Task: estimate the r2SCAN meta-GGA result for a HfGeSi(010) slab (Cmcm, #63) (remark: on (010), next to Ge and Hf).
Answer: kinetic barrier to dissociative adsorption of H<sub>2</sub> gas with the r2SCAN meta-GGA 0.7 eV, TS energy for H<sub>2</sub> bond scission calculated with the r2SCAN meta-GGA 0.70 eV and E<sub>ads</sub>(dissociated H<sub>2</sub>, adjacent fragments, r2SCAN) 0.64 eV

Task: estimate the r2SCAN meta-GGA result for a NbPS(011) slab (Immm, #71) (remark: on (011), next to Nb and S).
Answer: kinetic barrier to dissociative adsorption of H<sub>2</sub> gas with the r2SCAN meta-GGA 0.62 eV, TS energy for H<sub>2</sub> bond scission calculated with the r2SCAN meta-GGA 0.62 eV and E<sub>ads</sub>(dissociated H<sub>2</sub>, adjacent fragments, r2SCAN) 0.36 eV

Q: What does r2SCAN meta-GGA give for the (100) surface of PbLa2S4 (I-42d) (remark: on (100), nearest to Pb and S)?
A: The kinetic barrier to dissociative adsorption of H<sub>2</sub> gas with the r2SCAN meta-GGA is 1.22 eV, the ΔE‡_diss(H<sub>2</sub>*, r²SCAN) is 1.33 eV, the TS energy for H<sub>2</sub> bond scission calculated with the r2SCAN meta-GGA is 1.22 eV and the E<sub>ads</sub>(dissociated H<sub>2</sub>, adjacent fragments, r2SCAN) is 0.76 eV.

Task: estimate the r2SCAN meta-GGA result for the (100) surface of half-Heusler ScNiSb (F-43m) (remark: on (100), with the saddle 0.76 eV below the gas).
Answer: kinetic barrier to dissociative adsorption of H<sub>2</sub> gas with the r2SCAN meta-GGA 0 eV

Q: What does r2SCAN meta-GGA give for a Sc<sub>3</sub>TiAs<sub>4</sub>(01-18) slab (R-3m, #166) (remark: on (01−18), next to As and Sc)?
A: The kinetic barrier to dissociative adsorption of H<sub>2</sub> gas with the r2SCAN meta-GGA is 1.76 eV, the ΔE‡_diss(H<sub>2</sub>*, r²SCAN) is 1.93 eV, the TS energy for H<sub>2</sub> bond scission calculated with the r2SCAN meta-GGA is 1.76 eV and the E<sub>ads</sub>(dissociated H<sub>2</sub>, adjacent fragments, r2SCAN) is 1.76 eV.

Q: What does r2SCAN meta-GGA give for a LiRuAlSi(111) slab (F-43m, #216) (remark: on the Al side of (111), next to Al and Ru)?
A: The kinetic barrier to dissociative adsorption of H<sub>2</sub> gas with the r2SCAN meta-GGA is 0.46 eV, the TS energy for H<sub>2</sub> bond scission calculated with the r2SCAN meta-GGA is 0.46 eV and the E<sub>ads</sub>(dissociated H<sub>2</sub>, adjacent fragments, r2SCAN) is -0.47 eV.

Task: estimate the r2SCAN meta-GGA result for a gamma-ZrNiH<sub>3</sub>(010) slab (remark: on (010), nearest to Ni and Zr).
Answer: kinetic barrier to dissociative adsorption of H<sub>2</sub> gas with the r2SCAN meta-GGA 0.59 eV, ΔE‡_diss(H<sub>2</sub>*, r²SCAN) 0.87 eV and TS energy for H<sub>2</sub> bond scission calculated with the r2SCAN meta-GGA 0.59 eV

Q: What does r2SCAN meta-GGA give for a RbMoO<sub>3</sub>(211) slab (Pm-3m, #221) (remark: on (211), next to O and Rb)?
A: The kinetic barrier to dissociative adsorption of H<sub>2</sub> gas with the r2SCAN meta-GGA is 0.86 eV and the TS energy for H<sub>2</sub> bond scission calculated with the r2SCAN meta-GGA is 0.86 eV.

Task: estimate the r2SCAN meta-GGA result for a Ba<sub>2</sub>MnO<sub>3</sub>(210) slab (Pnma, #62) (remark: on (210), next to Mn).
Answer: kinetic barrier to dissociative adsorption of H<sub>2</sub> gas with the r2SCAN meta-GGA 0.56 eV, ΔE‡_diss(H<sub>2</sub>*, r²SCAN) 0.67 eV and TS energy for H<sub>2</sub> bond scission calculated with the r2SCAN meta-GGA 0.56 eV

Task: estimate the r2SCAN meta-GGA result for a Th<sub>5</sub>InAs<sub>4</sub>(010) slab (Cmcm, #63) (remark: on the first side of (010), next to Th).
Answer: kinetic barrier to dissociative adsorption of H<sub>2</sub> gas with the r2SCAN meta-GGA 0.75 eV, ΔE‡_diss(H<sub>2</sub>*, r²SCAN) 0.91 eV, TS energy for H<sub>2</sub> bond scission calculated with the r2SCAN meta-GGA 0.75 eV and E<sub>ads</sub>(dissociated H<sub>2</sub>, adjacent fragments, r2SCAN) 0.21 eV

Q: What does r2SCAN meta-GGA give for the (001) surface of CoGeSe (P21/c) (remark: on (001), next to Co and Ge)?
A: The kinetic barrier to dissociative adsorption of H<sub>2</sub> gas with the r2SCAN meta-GGA is 0.62 eV, the ΔE‡_diss(H<sub>2</sub>*, r²SCAN) is 1.08 eV and the TS energy for H<sub>2</sub> bond scission calculated with the r2SCAN meta-GGA is 0.62 eV.

Task: estimate the r2SCAN meta-GGA result for the (010) surface of La6TeI10 (P-1) (remark: on (010), next to La).
Answer: kinetic barrier to dissociative adsorption of H<sub>2</sub> gas with the r2SCAN meta-GGA 1.03 eV, ΔE‡_diss(H<sub>2</sub>*, r²SCAN) 1.19 eV and TS energy for H<sub>2</sub> bond scission calculated with the r2SCAN meta-GGA 1.03 eV

Task: estimate the r2SCAN meta-GGA result for a Pb<sub>6</sub>Sc<sub>7</sub>Hf<sub>8</sub>N<sub>12</sub>(001) slab (C2/m, #12) (remark: on (001), next to Pb).
Answer: kinetic barrier to dissociative adsorption of H<sub>2</sub> gas with the r2SCAN meta-GGA 1.72 eV, TS energy for H<sub>2</sub> bond scission calculated with the r2SCAN meta-GGA 1.72 eV and E<sub>ads</sub>(dissociated H<sub>2</sub>, adjacent fragments, r2SCAN) 1.43 eV